Calculated properties

ωB97X-D3(BJ) predicts that gaseous SiH2(NCO)⁺ (singlet, cation of: dihydrido(isocyanato)silicon) has a net atomic charge of silicon in the Hirshfeld scheme of 0.86 e, a Hirshfeld atomic charge of each H of 0.03 e and a Hirshfeld charge on the isocyanato ligand of 0.09 e. ωB97X-D3(BJ) predicts that gaseous SiCl2(NMe2)2⁻ (doublet, anion of: dichlorobis(dimethylamino)silane) (remark: the ion is at best metastable) has a net atomic charge of silicon in the Hirshfeld scheme of 0.25 e, a Hirshfeld atomic charge of each Cl of -0.36 e, a q_Hirshfeld per NMe2 ligand of -0.27 e, a Hirshfeld spin population ρ_spin(Si) of 0.55, a spin population (Hirshfeld) of each chlorine atom of 0.17 and a Hirshfeld spin population of each N(CH₃)₂ group of 0.06. ωB97X-D3(BJ) predicts that gaseous HNSi (name: iminosilylene) has a net atomic charge of silicon in the Hirshfeld scheme of 0.29 e and a net charge on the NH group from Hirshfeld population analysis of -0.29 e. ωB97X-D3(BJ) predicts that gaseous Si(tBu)Cl2 (name: (tert-butyl)dichlorosilicon) has a net atomic charge of silicon in the Hirshfeld scheme of 0.28 e, a q_Hirshfeld(tBu) of -0.02 e, a Hirshfeld atomic charge of each Cl of -0.13 e, a Hirshfeld spin population ρ_spin(Si) of 0.68, a Hirshfeld spin population on the tert-butyl ligand of 0.13 and a spin population (Hirshfeld) of each chlorine atom of 0.10.